Computed values

PET-OMat-S (machine-learned potential) gives hexagonal magnesium cobalt arsenide (MgCo₆As₄) (space group #187) an elastic modulus C44 of 69.91 GPa, a VRH Poisson's ratio of 0.314, an isotropic aggregate V_P of 5.714 km/s, a polycrystalline shear wave velocity of 2.976 km/s and a θ_D from the mean sound velocity of 422.1 K.

SevenNet-l3i5 (machine-learned potential) predicts that rhombohedral Pb₄CdS₃Se₂ (space group #160) has an elastic modulus C44 of 25.58 GPa, a VRH Poisson's ratio of 0.319, an isotropic aggregate V_P of 3.104 km/s, a polycrystalline shear wave velocity of 1.599 km/s and a θ_D from the mean sound velocity of 177.9 K.

N12 predicts that tetragonal Rb₂I₃BrF₂ (space group #107) has an elastic modulus C44 of -0.90 GPa.

PET-MAD-S 1.6+D3(BJ) (machine-learned potential) gives trigonal Hf₃Pt₂S₇Se₃ (space group #156) an elastic modulus C44 of 14.14 GPa and a VRH Poisson's ratio of 0.221.

PET-MAD-S 1.6 (machine-learned potential) predicts that NbAl4 (space group I4/m) (remark: doubtful: the cell is unstable against strain in DFT) has an elastic modulus C44 of 86.46 GPa, a VRH Poisson's ratio of 0.260, an isotropic aggregate V_P of 6.547 km/s, a polycrystalline shear wave velocity of 3.730 km/s and a θ_D from the mean sound velocity of 489.5 K.

PBEsol gives rhombohedral Ti₂Al₃Pt₃ intermetallic (space group #166) an elastic modulus C44 of 63.85 GPa, a VRH Poisson's ratio of 0.290, an isotropic aggregate V_P of 5.140 km/s, a polycrystalline shear wave velocity of 2.796 km/s and a θ_D from the mean sound velocity of 376.2 K.

PET-MAD-S 1.6 (machine-learned potential) predicts that tetragonal Au₄Cu₃ intermetallic (space group #139) (remark: doubtful: it relaxed to a cell whose proportions differ from the given one's by over 8%) has an elastic modulus C44 of 49.09 GPa, a VRH Poisson's ratio of 0.385, an isotropic aggregate V_P of 3.292 km/s, a polycrystalline shear wave velocity of 1.427 km/s and a θ_D from the mean sound velocity of 194.1 K.

SevenNet-l3i5 (machine-learned potential) predicts that tetragonal lithium lead chromium oxide (Li₂PbCrO₄) (space group #121) (remark: doubtful: the cell is unstable against strain in DFT) has an elastic modulus C44 of 21.19 GPa, a VRH Poisson's ratio of 0.342, an isotropic aggregate V_P of 4.063 km/s, a polycrystalline shear wave velocity of 1.992 km/s and a θ_D from the mean sound velocity of 286.6 K.

PET-OMAD-S (machine-learned potential) predicts that BaCaTe2 (space group P4/mmm) (on the lattice of BaSrTe2) has an elastic modulus C44 of 12.81 GPa, a VRH Poisson's ratio of 0.230, an isotropic aggregate V_P of 3.297 km/s, a polycrystalline shear wave velocity of 1.953 km/s and a θ_D from the mean sound velocity of 189.6 K.

SevenNet-l3i5 (machine-learned potential) gives hexagonal zirconium cobalt arsenide (Zr₂CoAs₂) (space group #194) an elastic modulus C44 of 72.05 GPa, a VRH Poisson's ratio of 0.343, an isotropic aggregate V_P of 5.517 km/s, a polycrystalline shear wave velocity of 2.699 km/s and a θ_D from the mean sound velocity of 346.4 K.

HSE06 gives Sc4Ag2CuAl (space group R-3m) (remark: doubtful: differences from other cells or methods may come from unequal k-meshes, smearings or other settings) an elastic modulus C44 of 38.17 GPa.

MACE-MPA-0 (machine-learned potential) predicts that tetragonal Hf₄FeZn intermetallic (space group #123) has an elastic modulus C44 of 56.88 GPa, a VRH Poisson's ratio of 0.318, an isotropic aggregate V_P of 3.767 km/s, a polycrystalline shear wave velocity of 1.944 km/s and a θ_D from the mean sound velocity of 245.0 K.

PET-OMat-S (machine-learned potential) gives tetragonal iron cadmium germanide (Fe₄Cd₃Ge) (space group #123) (cell parameters taken from Fe₄Al₃Ge) an elastic modulus C44 of 190.2 GPa and a VRH Poisson's ratio of 0.376.

MACE-MPA-0+D3(BJ) (machine-learned potential) predicts that trigonal SrRhO₆Br (space group #149) has an elastic modulus C44 of 28.01 GPa, a VRH Poisson's ratio of 0.298, an isotropic aggregate V_P of 4.654 km/s, a polycrystalline shear wave velocity of 2.496 km/s and a θ_D from the mean sound velocity of 342.8 K.

PET-OMat-S (machine-learned potential) predicts that MnRh4CuGa2 (space group P4/mmm) has an elastic modulus C44 of 108.4 GPa, a VRH Poisson's ratio of 0.322, an isotropic aggregate V_P of 5.316 km/s, a polycrystalline shear wave velocity of 2.723 km/s and a θ_D from the mean sound velocity of 380.4 K.

r2SCAN gives cubic Mg₂SiSe₄ (space group #227) an elastic modulus C44 of 43.29 GPa, a VRH Poisson's ratio of 0.275, an isotropic aggregate V_P of 5.213 km/s, a polycrystalline shear wave velocity of 2.906 km/s and a θ_D from the mean sound velocity of 343.3 K.

PET-OMat-S (machine-learned potential) gives Ag7Au2 (space group I4/mmm) an elastic modulus C44 of 33.70 GPa, a VRH Poisson's ratio of 0.395, an isotropic aggregate V_P of 3.248 km/s, a polycrystalline shear wave velocity of 1.355 km/s and a θ_D from the mean sound velocity of 174.7 K.

MACE-MPA-0 (machine-learned potential) predicts that tetragonal Co₄PtPd₄ intermetallic (space group #139) has an elastic modulus C44 of 113.0 GPa, a VRH Poisson's ratio of 0.308, an isotropic aggregate V_P of 5.066 km/s, a polycrystalline shear wave velocity of 2.667 km/s and a θ_D from the mean sound velocity of 371.6 K.

PET-OMat-S (machine-learned potential) gives rhombohedral Sc₄Pt₂PdCu intermetallic (space group #166) an elastic modulus C44 of 34.29 GPa, a VRH Poisson's ratio of 0.349, an isotropic aggregate V_P of 4.424 km/s, a polycrystalline shear wave velocity of 2.128 km/s and a θ_D from the mean sound velocity of 272.6 K.

MACE-MPA-0 (machine-learned potential) gives tetragonal MgZrRuRh intermetallic (space group #111) an elastic modulus C44 of 64.24 GPa, a VRH Poisson's ratio of 0.302, an isotropic aggregate V_P of 5.427 km/s, a polycrystalline shear wave velocity of 2.889 km/s and a θ_D from the mean sound velocity of 378.5 K.

r2SCAN gives cubic RhSn₂ intermetallic (space group #225) an elastic modulus C44 of 32.24 GPa, a VRH Poisson's ratio of 0.364, an isotropic aggregate V_P of 4.243 km/s, a polycrystalline shear wave velocity of 1.964 km/s and a θ_D from the mean sound velocity of 237.6 K.

PET-OMat-S (machine-learned potential) predicts that hexagonal iron cobalt germanide (FeCo₅Ge₃) (space group #193) has an elastic modulus C44 of 27.21 GPa, a VRH Poisson's ratio of 0.376, an isotropic aggregate V_P of 5.205 km/s, a polycrystalline shear wave velocity of 2.324 km/s and a θ_D from the mean sound velocity of 342.7 K.

r2SCAN predicts that tetragonal Ti₄VAl₃ intermetallic (space group #139) has an elastic modulus C44 of 103.9 GPa, a VRH Poisson's ratio of 0.313, an isotropic aggregate V_P of 6.913 km/s, a polycrystalline shear wave velocity of 3.607 km/s and a θ_D from the mean sound velocity of 479.4 K.

PET-OMat-S (machine-learned potential) gives rhombohedral IrCuNi₂Al₄ intermetallic (space group #166) an elastic modulus C44 of 58.54 GPa, a VRH Poisson's ratio of 0.314, an isotropic aggregate V_P of 5.691 km/s, a polycrystalline shear wave velocity of 2.962 km/s and a θ_D from the mean sound velocity of 421.7 K.